Calculated properties

Crystal, Symmetry, Method, ρ [g/cm^3], Mean NN distance [Å], a-axis length [Å], c-axis lattice parameter [Å], Mean bond length between the Pb site and its 9 nearest neighbours [Å]
Al₃MnPb₂Y₃, "P6̄2m, hexagonal", r2SCAN, 6.627, 2.833, 7.353, 4.372, 3.086